- gaseous SiHFClI, name: chlorofluoroiodosilane: PBE0-D3(BJ)//ωB97X-D3(BJ) vertical ionization energy 10.15 eV, adiabatic ionization energy 9.81 eV
- gaseous ReI, name: rhenium monoiodide: ωB97M-V//ωB97X-D3(BJ) (remark: not checked against measurements; a ground state's spin is unsure) vertical ionization energy 7.62 eV, adiabatic ionization energy 7.49 eV, adiabatic electron affinity 2.12 eV
- gaseous BH2(SMe), name: (methanethiolato)borane: ωB97M-V//ωB97X-D3(BJ) (remark: not checked against measurements) vertical ionization energy 10.13 eV, adiabatic ionization energy 9.68 eV
- gaseous GaHEt, name: ethylhydridogallium: r2SCAN-D4//ωB97X-D3(BJ) (remark: not checked against measurements) vertical ionization energy 7.40 eV, adiabatic ionization energy 6.43 eV, vertical electron affinity 0.56 eV, adiabatic electron affinity 0.99 eV, anion vertical detachment energy 1.28 eV
- gaseous RuF(CO), name: carbonylfluororuthenium: CCSD(T)//ωB97X-D3(BJ) (remark: not checked against measurements; not a one-electron transition, so may not be a spectrum's first strong band) vertical ionization energy 9.58 eV
- gaseous CaF, name: calcium monofluoride: r2SCAN-D4//ωB97X-D3(BJ) (remark: not checked against measurements) vertical ionization energy 5.78 eV, adiabatic ionization energy 5.70 eV, vertical electron affinity 0.82 eV, adiabatic electron affinity 0.83 eV, anion vertical detachment energy 0.87 eV
- gaseous Ru(PF3)3, name: tris(trifluorophosphine)ruthenium: B2GP-PLYP-D3(BJ)//ωB97X-D3(BJ) (remark: not checked against measurements; a ground state's spin is unsure) vertical ionization energy 8.80 eV, adiabatic ionization energy 7.66 eV, vertical electron affinity 2.06 eV, adiabatic electron affinity 2.65 eV
- gaseous AlH(NHMe), name: hydrido(methylamido)aluminium: CCSD(T)//ωB97X-D3(BJ) (remark: not checked against measurements) vertical ionization energy 7.59 eV, adiabatic ionization energy 6.75 eV, vertical electron affinity 0.69 eV, adiabatic electron affinity 1.04 eV, anion vertical detachment energy 1.32 eV
- gaseous GeCl2(OtBu), name: (tert-butoxo)dichlorogermanium: r2SCAN-D4//ωB97X-D3(BJ) (remark: not checked against measurements) vertical ionization energy 8.73 eV, vertical electron affinity 2.25 eV, adiabatic electron affinity 3.27 eV, anion vertical detachment energy 4.04 eV
- gaseous Se(CF3)Cl, name: chloro(trifluoromethyl)selenium: ωB97M-V//ωB97X-D3(BJ) (remark: not checked against measurements) vertical ionization energy 9.86 eV, adiabatic ionization energy 9.63 eV, vertical electron affinity 0.59 eV, adiabatic electron affinity 2.07 eV, anion vertical detachment energy 3.52 eV
- gaseous BF2I, name: difluoroiodoborane: r2SCAN-D4//ωB97X-D3(BJ) (remark: this method's mean absolute error is over its lab check's limit) vertical ionization energy 10.36 eV
- gaseous Ge(OH)(Me-amd), name: (N,N'-dimethylacetamidinato)(hydroxo)germanium: B2GP-PLYP-D3(BJ)//ωB97X-D3(BJ) (remark: not checked against measurements) vertical ionization energy 8.19 eV, adiabatic ionization energy 7.49 eV, adiabatic electron affinity (the anion is rearranged) 0.00 eV, anion vertical detachment energy (the anion is rearranged) 0.95 eV
- gaseous Ta(OH)4, name: tetrahydroxotantalum: PBE0-D3(BJ)//ωB97X-D3(BJ) (remark: not checked against measurements) vertical ionization energy 6.88 eV, adiabatic ionization energy 5.18 eV, adiabatic electron affinity 0.55 eV, anion vertical detachment energy 1.24 eV
- gaseous ReO3Br, name: bromotrioxorhenium: ωB97M-V//ωB97X-D3(BJ) (remark: not checked against measurements) vertical ionization energy 11.94 eV, adiabatic ionization energy 11.82 eV, adiabatic electron affinity 2.13 eV
- gaseous In(allyl)3, name: tris(allyl)indium: B2GP-PLYP-D3(BJ)//ωB97X-D3(BJ) (remark: not checked against measurements) vertical ionization energy 7.69 eV, adiabatic ionization energy 6.99 eV, vertical electron affinity 0.11 eV, adiabatic electron affinity 0.97 eV, anion vertical detachment energy 1.47 eV
- gaseous GaBrI, name: bromoiodogallium: r2SCAN-D4//ωB97X-D3(BJ) (remark: not checked against measurements) vertical ionization energy 8.59 eV, adiabatic ionization energy 7.71 eV, adiabatic electron affinity 3.01 eV
- gaseous Si3H8, name: trisilane: CCSD(T)//ωB97X-D3(BJ) vertical ionization energy 10.06 eV, adiabatic ionization energy 9.23 eV
- gaseous LaMe3, name: trimethyllanthanum: PBE0-D3(BJ)//ωB97X-D3(BJ) (remark: not checked against measurements) vertical ionization energy 7.85 eV, adiabatic ionization energy 7.22 eV, vertical electron affinity 0.67 eV, adiabatic electron affinity 0.69 eV, anion vertical detachment energy 0.77 eV
- gaseous SiF2(NHMe), name: difluoro(methylamido)silicon: PBE0-D3(BJ)//ωB97X-D3(BJ) (remark: not checked against measurements) vertical ionization energy 8.59 eV, adiabatic ionization energy 7.38 eV, vertical electron affinity 0.75 eV, adiabatic electron affinity 1.58 eV, anion vertical detachment energy 2.42 eV
- gaseous BCl2(NMe3), name: dichloro(trimethylamine)boron: CCSD(T)//ωB97X-D3(BJ) (remark: not checked against measurements) vertical ionization energy 6.33 eV, adiabatic ionization energy 5.16 eV, adiabatic electron affinity (the anion is in loosely held pieces) 0.13 eV, anion vertical detachment energy (the anion is in loosely held pieces) 2.38 eV
- gaseous RhI4, name: rhodium tetraiodide: CCSD(T)//ωB97X-D3(BJ) (remark: not checked against measurements) vertical ionization energy 8.49 eV
- gaseous CoHF2, name: difluorohydridocobalt: B2GP-PLYP-D3(BJ)//ωB97X-D3(BJ) (remark: not checked against measurements; spin-contaminated) vertical ionization energy 11.32 eV, adiabatic ionization energy (the cation is rearranged) 7.71 eV, vertical electron affinity 2.03 eV, adiabatic electron affinity 3.15 eV
- gaseous GaPhCl2, name: dichloro(phenyl)gallium: PBE0-D3(BJ)//ωB97X-D3(BJ) (remark: not checked against measurements) vertical ionization energy 9.58 eV, adiabatic ionization energy 9.27 eV, vertical electron affinity 0.39 eV, adiabatic electron affinity 1.29 eV, anion vertical detachment energy 2.47 eV
- gaseous WH6, name: tungsten hexahydride: ωB97M-V//ωB97X-D3(BJ) (remark: not checked against measurements) vertical ionization energy 10.84 eV, adiabatic ionization energy (the cation is rearranged) 8.60 eV, vertical electron affinity 0.90 eV, adiabatic electron affinity 1.58 eV, anion vertical detachment energy 2.56 eV
- gaseous WHCl, name: chlorohydridotungsten: B2GP-PLYP-D3(BJ)//ωB97X-D3(BJ) (remark: not checked against measurements) vertical ionization energy 8.30 eV, adiabatic ionization energy 8.11 eV, vertical electron affinity 0.88 eV, adiabatic electron affinity 1.33 eV, anion vertical detachment energy 1.91 eV
- gaseous BH2(NEt2), name: (diethylamino)borane: PBE0-D3(BJ)//ωB97X-D3(BJ) vertical ionization energy 9.18 eV
- gaseous SiEtF2, name: ethyldifluorosilicon: ωB97M-V//ωB97X-D3(BJ) (remark: not checked against measurements) vertical ionization energy 8.55 eV, adiabatic ionization energy 7.37 eV, vertical electron affinity 1.01 eV, anion vertical detachment energy 2.22 eV
- gaseous C2H5Cl, name: chloroethane: CCSD(T)//ωB97X-D3(BJ) vertical ionization energy 11.11 eV, adiabatic ionization energy 10.92 eV
- gaseous SnH2(NMe3), name: dihydrido(trimethylamine)tin: ωB97M-V//ωB97X-D3(BJ) (remark: not checked against measurements) vertical ionization energy 7.47 eV, adiabatic ionization energy 6.99 eV, adiabatic electron affinity (the anion is in loosely held pieces) 0.29 eV, anion vertical detachment energy (the anion is in loosely held pieces) 1.29 eV
- gaseous BCl, name: boron monochloride: B2GP-PLYP-D3(BJ)//ωB97X-D3(BJ) vertical ionization energy 9.96 eV, adiabatic ionization energy 9.74 eV
- gaseous WCl5, name: tungsten pentachloride: B2GP-PLYP-D3(BJ)//ωB97X-D3(BJ) (remark: not checked against measurements) vertical ionization energy 8.47 eV, adiabatic ionization energy 8.41 eV, vertical electron affinity 3.02 eV, adiabatic electron affinity 3.27 eV, anion vertical detachment energy 3.46 eV
- gaseous PdMe2, name: dimethylpalladium: r2SCAN-D4//ωB97X-D3(BJ) (remark: not checked against measurements) vertical ionization energy 8.22 eV, adiabatic ionization energy 8.13 eV, adiabatic electron affinity 0.53 eV, anion vertical detachment energy 2.41 eV